crystal	space group	system	theory	remark	result
monoclinic ZrO2	P21/c, #14	zirconium-site yttrium next to zirconium-site scandium	DFT-HSE06	the host may rearrange around Sc_Zr–Y_Zr(0)	net magnetic moment of the defect with charge 0 0 Bohr magnetons
TiSn7O16	Immm, #71	tin-site manganese, site 2c at 0.5 0.5 0, in the growth that favours it most	r2SCAN with HSE06 band edges	-	midgap formation energy 0.39 eV
BaSiO3	R-3m	P on Si's site, site 3b at 0 0 0.5	DFT-HSE06	-	(+1/-1) defect level above the top of the valence band 4.25 eV; (+1/-1) defect level below the bottom of the conduction band 1.06 eV
rocksalt MgO	Fm-3m, #225	lithium interstitial migration, +1 charge state	DFT-r2SCAN	-	3D migration energy barrier E_m 1.46 eV